| compound | space group | system | method | remark | result |
|---|---|---|---|---|---|
| B-Ta2O5 | C2/c | Al on Ta's site, with the pure elements as reservoirs | HSE06 | a hybrid suits this metal reservoir poorly; not checked against measurements | formation energy with Fermi level in mid gap 2.94 eV; most stable charge with Fermi level in mid gap -2 e; formation energy with Fermi level at valence band top (charge 0) 5.26 eV; formation energy with Fermi level at valence band top (charge -1) 6.45 eV; formation energy with Fermi level at valence band top (charge -2) 7.70 eV |
| alpha-GaN | - | point defect In<sub>Ga</sub>, chemical potentials referenced to the elemental phases | r²SCAN with HSE06 band edges | not checked against measurements | formation energy with Fermi level in mid gap 1.52 eV; most stable charge with Fermi level in mid gap 0.00 e |
| zinc blende CdS | - | point defect Sn<sub>Cd</sub>, chemical potentials referenced to the elemental phases | HSE06 | not checked against measurements | formation energy with Fermi level in mid gap 0.79 eV; most stable charge with Fermi level in mid gap 2 e; formation energy with Fermi level at valence band top (charge +2) -1.32 eV; formation energy with Fermi level at valence band top (charge +1) 0.15 eV; formation energy with Fermi level at valence band top (charge 0) 1.69 eV |
| 2H-MoTe<sub>2</sub> | - | point defect Cl<sub>i</sub>, chemical potentials referenced to the elemental phases | HSE06 | a lower state may be missing; not checked against measurements | formation energy with Fermi level in mid gap 1.20 eV; most stable charge with Fermi level in mid gap -1 e; formation energy with Fermi level at valence band top (charge +1) 1.19 eV; formation energy with Fermi level at valence band top (charge -1) 1.81 eV |
| 3C-SiC | F-43m | interstitial Pt, with the pure elements as reservoirs | rev-vdW-DF2 with HSE06 band edges | a lower state may be missing; not checked against measurements | formation energy with Fermi level in mid gap 8.49 eV; most stable charge with Fermi level in mid gap 1 e |
| rhombohedral Sb2Te3 | R-3m | Ga on Sb's site, with the pure elements as reservoirs | rev-vdW-DF2 with HSE06 band edges | an unsure finite-size correction; not checked against measurements | formation energy with Fermi level in mid gap -0.19 eV; most stable charge with Fermi level in mid gap -2 e |
| periclase (MgO) | - | point defect C<sub>O</sub>, chemical potentials referenced to the elemental phases | rev-vdW-DF2 with HSE06 band edges | not checked against measurements | formation energy with Fermi level in mid gap 10.10 eV; most stable charge with Fermi level in mid gap 0.00 e |
| HfZrO4 | P21 | W on Hf's site, an ordered alloy, with the pure elements as reservoirs | r²SCAN with HSE06 band edges | not checked against measurements | formation energy with Fermi level in mid gap 5.29 eV; most stable charge with Fermi level in mid gap 2 e |
| cubic AsB | F-43m | point defect Ru<sub>B</sub>, chemical potentials referenced to the elemental phases | rev-vdW-DF2 with HSE06 band edges | not checked against measurements | formation energy with Fermi level in mid gap 3.01 eV; most stable charge with Fermi level in mid gap 1 e |
| α-GeTe | R3m | Sn on Ge's site, with the pure elements as reservoirs | rev-vdW-DF2 with HSE06 band edges | not checked against measurements | formation energy with Fermi level in mid gap -0.17 eV; most stable charge with Fermi level in mid gap 0.00 e |
| cristobalite-like GeSe<sub>2</sub> | I-42d | point defect O<sub>Se</sub>, chemical potentials referenced to the elemental phases | r²SCAN+rVV10 with HSE06 band edges | not checked against measurements | formation energy with Fermi level in mid gap -1.65 eV; most stable charge with Fermi level in mid gap 0.00 e |
| 3R-MoS<sub>2</sub> | - | point defect Co<sub>i</sub>, chemical potentials referenced to the elemental phases | r²SCAN+rVV10 with HSE06 band edges | a lower state may be missing; not checked against measurements | formation energy with Fermi level in mid gap 1.03 eV; most stable charge with Fermi level in mid gap 1 e |